Computed values

Formula; Case; Method; Remark; Arrhenius E_des for intact molecular desorption at 250 °C [eV]; log10 of the rate coefficient for molecular desorption in s⁻¹ at 150 °C; log10 of the rate coefficient for molecular desorption in s⁻¹ at 250 °C; log10 of the rate coefficient for molecular desorption in s⁻¹ at 350 °C
a-SiO2 slab with 4.1 surface OH per nm²; "tricarbonyl(trimethylenemethane)ruthenium adsorbed on a full inhibitor layer of phenol (bound by phenol + OH* → C6H5O* + H2O; 4.1 per nm²), less one molecule per cell,, 1.45 nm² periodic slab model"; transition-state theory on optB88-vdW//r²SCAN+rVV10; "not checked against measurements; one patch of a glass that a learned potential made; the slab has a lower form; with estimated vibrations"; 0.69; 9.3; 10.9; 11.9